DFT results

A surface Ru atom (bonded to H and 9 Ru; level with the adsorbate-free surface's top heavy atom; one of 4 alike) beside reacted SiH3(NMe2) (split into C2H6NSi (on Ru) and 3 × H (on Ru)) on adsorbate-free Ru(0001) (areal coverage of 0.99 per square nanometer) was studied in r²SCAN ΔSCF on r²SCAN+rVV10 geometries (remark: its lab check passed, but had no case like this; other products may be lower), where its core-level Ru 3d5/2 binding energy (from the Fermi level, calibrated to one measured line) equals 279.70 eV, its core-level Ru 3d5/2 binding-energy shift (relative to the substrate's own line) equals -0.30 eV, its initial-state part of the Ru 3d5/2 shift (relative to the substrate's own line) equals -0.23 eV and its final-state (screening) part of the Ru 3d5/2 shift (relative to the substrate's own line) equals -0.07 eV.

A surface Ru atom (bonded to 6 Al and 4 Ru, and to I of the adsorbate; 0.1 Å above the adsorbate-free surface's top heavy atom; one of 4 alike) beside intact adsorbed SiI4 on bare RuAl(110) (coverage 1.00 per nm²) was studied in r²SCAN ΔSCF on r²SCAN+rVV10 geometries (remark: its lab check passed, but had no case like this; its calibration, in a metal, may not carry over; at best metastable, as a reacted form is lower), where its core-level Ru 3d5/2 binding energy (from the Fermi level, calibrated to one measured line) equals 278.64 eV.